First-principles data

BeNa2O4Si (space group P21/c) was studied in DFT (r2SCAN), where its effective mass of electrons at an angle of 14° to [10−1] equals 0.50 m_0 and its electron mass transverse to that direction equals 0.49 m_0.
Within DFT (r2SCAN), F3KTl (space group P-1) is found to have a me* at 8° from the (010) plane normal of 0.74 m_0, an effective mass of electrons along the crystallographic c axis of 1.0 m_0 and a CB effective mass me* at 27° from the a* direction of 1.2 m_0.
Na5ClF4 (space group C2/m) was studied in DFT (r2SCAN), where its electron effective mass along a direction 2° from [100] equals 0.51 m_0, its electron effective mass at 2° from the normal to the ab plane equals 0.55 m_0 and its electron mass parallel to the b-axis equals 0.58 m_0.
Tl2AsOF5 (space group I4mm) was studied in r2SCAN+rVV10, where its in-plane electron effective mass m*ab equals 0.57 m_0 and its effective mass of electrons along the crystallographic c axis equals 1.3 m_0.
Ce2AsON (space group P3m1) was studied in DFT (r2SCAN), where its in-plane electron effective mass m*ab equals 11 m_0 and its effective mass of electrons along the crystallographic c axis equals 5.5 m_0.
BaHI3O9 (space group P21/c) was studied in DFT (r2SCAN), where its effective mass of electrons at an angle of 8° to [10−1] equals 1.1 m_0, its electron mass parallel to the b-axis equals 2.3 m_0 and its CB effective mass me* at 20° from the a* direction equals 5.1 m_0.
Within r2SCAN+rVV10, PdTeI2 (space group P-1) is found to have an effective mass of electrons at an angle of 9° to [11−1] of 0.28 m_0, an effective mass of electrons at an angle of 18° to the crystallographic b axis of 0.41 m_0 and an electron effective mass along a direction 31° from [100] of 0.88 m_0.
MgO6Y2Zr (space group P21/c) was studied in DFT (r2SCAN), where its CB effective mass me* at 12° from the a* direction equals 1.1 m_0, its electron mass parallel to the b-axis equals 1.3 m_0 and its electron effective mass at 12° from the c axis equals 2.3 m_0.
Br5Cs3Fe (space group I4/mcm) was studied in r2SCAN+U+rVV10, where its effective mass of electrons along the crystallographic c axis equals 9.6 m_0.
Within DFT (r2SCAN), GaAl4P5 (space group Imm2) is found to have an electron mass parallel to the b-axis of 0.35 m_0, an electron mass parallel to the a-axis of 0.35 m_0 and an effective mass of electrons along the crystallographic c axis of 0.35 m_0.
F6RuTlZn (space group Imma) was studied in DFT (r2SCAN), where its electron mass parallel to the a-axis equals 34 m_0.
PdSrTe (space group P63/mmc) was studied in r2SCAN+rVV10, where its in-plane electron effective mass m*ab equals 0.040 m_0 and its effective mass of electrons along the crystallographic c axis equals 0.60 m_0.